Calculations on As4 Be1 Cd1 Sn2 in I-4 with r²SCAN yield a lattice thermal conductivity in its best direction at 300 K by the Boltzmann equation in r2SCAN of 13.02 W/(m K).
With r²SCAN, we obtain for Al1 As2 K2 Na1 in Ibam a lattice thermal conductivity in its best direction at 300 K by the Boltzmann equation in r2SCAN of 3.20 W/(m K).